Crystal; Space group; System; Functional; DC dielectric constant specified in the AMSET settings; Effective polar phonon energy [meV]
MgZn2As2; P-3m1; temperature: 300, bands: hse06, carriers: electrons, doping: 19; phonons at Γ and the response to a field (r2SCAN); 28.5; 30
GeAsTe; Pnna; temperature: 600, bands: hse06, carriers: electrons, doping: 19; phonons at Γ and the response to a field (r2SCAN+rVV10); 12.2; 12
Na2ZnPbSn4; Cc; temperature: 600, bands: hse06, carriers: holes, doping: 19; phonons at Γ and the response to a field (r2SCAN); 32.6; 12
ordered Rb0.5Na0.5AlBiSb3; Pmn2_1; temperature: 600, bands: hse06, carriers: electrons, doping: 19; phonons at Γ and the response to a field (r2SCAN+rVV10); 16.9; 12
Ba3Bi2; Pnma; temperature: 300, bands: hse06, carriers: holes, doping: 19; phonons at Γ and the response to a field (r2SCAN+rVV10); 17.9; 13
NaBaHgBi; F-43m; temperature: 300, bands: hse06, carriers: holes, doping: 19; phonons at Γ and the response to a field (r2SCAN+rVV10); 31.2; 11
ordered Cd0.5Zn0.5Sb1.5As0.5; P2_1/c; -; phonons at Γ and the response to a field (r2SCAN); 15.1; 15
Bi2Nb3Te5; I-43m; temperature: 600, bands: hse06, carriers: holes, doping: 19; phonons at Γ and the response to a field (r2SCAN); 28.0; 19